First-principles data

At the DFT (r2SCAN) level, substitutional Ti on the Nb site (Ti<sub>Nb</sub>) (site 3 of 5) in Nb<sub>5</sub>C<sub>2</sub>N<sub>3</sub> (space group #8) (1 out of 15) shows a substitution energy of 0.00 eV. At the RPBE level, substitutional Se on the N site (Se<sub>N</sub>) in Ga<sub>4</sub>P<sub>3</sub>N (space group #215) (1 out of 4) (remark: doubtful: it includes the strain energy of another functional's geometry) shows a substitution energy of -1.38 eV. According to DFT-PBEsol, substitutional Ge on the Si site (Ge<sub>Si</sub>) (site 1 of 2) in ordered Ba<sub>0.5</sub>Sr<sub>0.5</sub>Si<sub>2</sub> (space group #10) (1 out of 16) has a substitution energy of -0.13 eV. At the optB88-vdW level, substitutional Sb on the Sn site (Sb<sub>Sn</sub>) in SnPtS<sub>4</sub> (space group #164) (+2% biaxial strain in the (0001) plane, 1/4 doping) shows a substitution energy of 0.98 eV. At the PBE+D3(BJ) level, substitutional Ge on the Al site (Ge<sub>Al</sub>) in ordered In<sub>0.5</sub>Al<sub>0.5</sub>P (space group #115) (1 out of 8) (remark: doubtful: it includes the strain energy of another functional's geometry) shows a substitution energy of 2.02 eV. According to rev-vdW-DF2, As substituting for S (site 1 of 2) in Ga2SeS (space group R3m) (1 in 8) has a substitution energy of 1.72 eV. According to SevenNet-0 (machine-learned potential), substitutional Sb on the Te site (Sb<sub>Te</sub>) in 2H-tungsten ditelluride (1 out of 16) (remark: doubtful: it includes the strain energy of another functional's geometry) has a substitution energy of 0.52 eV. According to PET-OMAD-S (machine-learned potential), V substituting for Nb in rock-salt NbC (space group Fm-3m) (1 in 16) has a substitution energy of 0.60 eV. According to DFT (LDA), Au substituting for Pd (8-fold site) in CaPd5 (space group P6/mmm) (1 in 30) (remark: doubtful: it includes the strain energy of another functional's geometry) has a substitution energy of -0.12 eV. At the DFT-PBE level, substitutional Na on the Hf site (Na<sub>Hf</sub>) in HfTaNbC<sub>3</sub> (space group #156) (1 out of 4) shows a substitution energy of 4.92 eV. At the DFT (r2SCAN) level, substitutional Ge on the Bi site (Ge<sub>Bi</sub>) in Na<sub>3</sub>BiO<sub>4</sub> (space group #13) (1 out of 4) shows a substitution energy of -0.86 eV. At the DFT-PBEsol level, substitutional Te on the Se site (Te<sub>Se</sub>) (next to 3 Cd and 1 Zn) in ordered Cd<sub>0.5</sub>Zn<sub>0.5</sub>Se (space group #156) (1 out of 16) shows a substitution energy of 0.70 eV. According to PET-OMat-S (machine-learned potential), Y substituting for Sr in tetragonal SrHfO3 (space group I4/mcm) (1 in 6) has a substitution energy of 0.74 eV. At the DFT-PBE level, substitutional Mg on the Cr site (Mg<sub>Cr</sub>) in a sheet of chromium(III) chloride (1 out of 8) shows a substitution energy of -0.85 eV. At the r2SCAN+rVV10 level, As substituting for S in Cd2SSe (space group P4/nmm) (1 in 8) shows a substitution energy of 2.33 eV. According to DFT (r2SCAN), substitutional Cd on the In site (Cd<sub>In</sub>) in ordered In<sub>0.5</sub>Ga<sub>0.5</sub>Te (space group #166) (1 out of 7) has a substitution energy of -0.07 eV.